DFT results

Calculations on K₂BaPbF₈ (P2/m) with r2SCAN shifted to the HSE06 gap yield a refractive index in the long-wavelength limit of 1.50, an electronic dielectric constant of 2.25, a n at 589 nm of 1.52, a double refraction at long wavelengths of 0.035, a birefringence Δn at 589 nm of 0.037 and a constringence of 47.
Calculations on Ti₃NbMo (C2/m) with r2SCAN yield an average QTAIM atomic volume of Ti of 13.8 Å³, an average QTAIM atomic volume of Nb of 20.5 Å³ and an average QTAIM atomic volume of Mo of 22.6 Å³.
Calculations on BaRuRhAs₂ (I-4m2) with r2SCAN yield a (ρλ)_max (worst transport axis) of 40.1 ×10⁻¹⁶ Ω m².
With r2SCAN+rVV10, we obtain for Sn₄TeSe₄ (I4/m) a second-order elastic constant C16 of -11.5 GPa.